Crystal  System  Functional  Remark  Binding energy (positive if bound) relative to interstitial H 5.2 Å into the amorphous Al2O3 (Fermi level at mid-gap of amorphous InGaZnO4) [eV]
Si on Al's site with added H near the interface of amorphous Al2O3 on amorphous InGaZnO4  0.9 Å into the amorphous Al2O3 from interface 1  HSE06  one site in one model; the passivant doesn't stay bonded at the defect; binding against interstitial H probably comes from the glass's unlike sites, not an attraction; not checked against measurements  0.38